At the binary-encounter-Bethe (BEB) theory on G0W0 levels//ωB97X-D3(BJ) level, gaseous Ge(hmds)(OH) (name: (bis(trimethylsilyl)amido)(hydroxo)germanium) (remark: not checked against measurements) shows a Maxwellian-averaged ionization rate coefficient at an electron temperature of 2 eV of 8.9e-16 m³/s, a Maxwellian-averaged ionization rate coefficient at an electron temperature of 3 eV of 7.3e-15 m³/s, a Maxwellian-averaged ionization rate coefficient at an electron temperature of 5 eV of 4.8e-14 m³/s and a Maxwellian-averaged ionization rate coefficient at an electron temperature of 10 eV of 2.5e-13 m³/s.
At the binary-encounter-Bethe (BEB) theory on G0W0 levels//ωB97X-D3(BJ) level, gaseous i-C3F7 (name: heptafluoroisopropyl radical) (remark: not checked against measurements) shows a Maxwellian-averaged ionization rate coefficient at an electron temperature of 2 eV of 3.4e-17 m³/s, a Maxwellian-averaged ionization rate coefficient at an electron temperature of 3 eV of 4.8e-16 m³/s, a Maxwellian-averaged ionization rate coefficient at an electron temperature of 5 eV of 5.4e-15 m³/s and a Maxwellian-averaged ionization rate coefficient at an electron temperature of 10 eV of 4.6e-14 m³/s.